Computed values

alpha-Al2O3 (#167), scandium at the aluminum position, charge -1, spin 1/2, about C1 symmetry, nucleus: Al with 6 O at 1.84 to 2.00 Å, 2.85 Å from the atom with the most spin by HSE06 -> ²⁷Al quadrupolar coupling constant 2.43 MHz, quadrupolar asymmetry parameter η_Q 0.59, atomic spin population (Voronoi partitioning) 0.002 electrons, s-projected spin magnetization within the atom's PAW sphere 0.001 electrons, d-orbital spin population in the atom's PAW sphere 0.001 electrons
wurtzite AlN (#186), sulfur at the nitrogen position neighboring sulfur at the nitrogen position, charge -1, spin 1/2, about Cs symmetry, nucleus: Al with 4 N at 1.86 to 1.89 Å, 4.96 Å from the atom with the most spin, mean of 2 alike by PBEsol on HSE06 geometries -> ²⁷Al quadrupolar coupling constant -1.49 MHz, atomic spin population (Voronoi partitioning) 0.010 electrons